Zr₃Mg₂N₅ (403̄) surface [C2/m] by r2SCAN -> surface energy 1.34 J/m²
ReBiO₄ [Cmcm] by r2SCAN -> density 9.55 g/cm³, energy above competing phases -3 meV/atom, states at Fermi level 0.18 per eV per atom
ZnMgSi₂P₄ (110) surface [I4̄] by r2SCAN+rVV10 (remark: from the mean of two faces 0.5 eV apart) -> semilocal electron affinity 4.12 eV, semilocal ionisation energy 5.65 eV
Cr2GeO6 [Pmn21], (103) surface by r2SCAN -> surface energy 1.31 J/m²
RhScO₃ [P2₁/c], Mg_Sc center by the study of a defect (r2SCAN, against HSE06's band edges, with one trapped carrier's self-interaction removed) -> dopant's formation energy in mid-gap -0.54 eV
TaBr3Cl [C2/m], (100) surface by r2SCAN -> surface energy 0.04 J/m²
ThUPt2 [Pmmn] by r2SCAN -> density 14.93 g/cm³, energy above competing phases 3 meV/atom, cohesive energy 6.76 eV/atom, states at Fermi level 0.91 per eV per atom
W₂Y₃SbO₁₂ [Pc] by r2SCAN -> density 6.88 g/cm³, energy above competing phases 31 meV/atom, cohesive energy 6.52 eV/atom
AlGaCu₂Se₄ [I4̄] by DD-r2SCANH with spin-orbit coupling -> excess of the least direct gap over the band gap by DD-r2SCANH 0.00 eV
AgCs₆I₅ [P3̄m1] by r2SCAN+rVV10 -> calculated least direct gap 2.88 eV
Pd4Hg5Sb [Cmmm] by r2SCAN -> net magnetic moment 0.00 μB per atom
SnInTe₃ [P2₁/m] by optB88-vdW -> net magnetic moment 0.00 μB per atom
Co2GeSi [P21], (010) surface, no spin by r2SCAN -> surface energy 1.69 J/m²
KV4S8 [R3m] by r2SCAN -> volume 23.7 Å³ per atom
SrLuMgGa2Se6F [P312] by r2SCAN+rVV10 -> shear modulus 25 GPa, Young's modulus 64 GPa
Ti3CrC4 [I4/mmm] by r2SCAN -> volume 9.8 Å³ per atom